Compound; Theory; Result
Pmmn Cu3Ge(001) on Fm-3m TaN(100); r²SCAN+rVV10; "work of separation (WoS) 1.83 J m⁻²; minimum interfacial distance 2.59 Å; contact potential 1.55 eV"
tetragonal TeO2(100) with a tetragonal NbBO4(110) overlayer; r²SCAN+rVV10; "work of separation (WoS) 0.146 J m⁻²; minimum interfacial distance 2.01 Å; interfacial dipole energy 1.07 eV"
P63/mmc SrIn2P2(10-12) on P4mm BaTiO3(100), fit 2; r²SCAN+rVV10; "work of separation (WoS) 1.33 J m⁻²; minimum interfacial distance 1.73 Å; interfacial dipole energy 0.166 eV"
orthorhombic KCuO2(010) with a monoclinic CaAl4O7(100) overlayer; r²SCAN+rVV10; "work of separation (WoS) 0.877 J m⁻²; minimum interfacial distance 2.39 Å; interfacial dipole energy 1.86 eV"